Computed values

Calculations on InTaOBr4 [C2] with r2SCAN+rVV10 yield a mean atomic volume of 27 Å³ per atom.